[HSE06] ordered Hf2Pt2Al0.5In0.5Sb [I-4] (remark: doubtful: it includes the strain energy of another functional's geometry): formation energy referenced to the I-42d phases of Hf2Pt2InSb and Hf2Pt2AlSb = -0.045 meV per atom